{"formula": "CrF3", "sg": "I4132", "xc": "r²SCAN+U", "volume per atom [Å3/atom]": 18.3}
{"formula": "Bi2ZnTiO6", "sg": "I4mm", "xc": "HSE06+D3", "total magnetic moment per atom [Bohr magnetons per atom]": 0.00}
{"formula": "MgNb₂Ni₃Sn₃ intermetallic", "sg": "I4̄m2, tetragonal", "xc": "r2SCAN", "energy relative to competing phases [meV atom⁻¹]": -41, "DOS(E_F) [per eV per atom]": 0.06}
{"formula": "IrAsP", "sg": "P21/c", "xc": "r2SCAN", "E_form [eV per atom]": -0.64}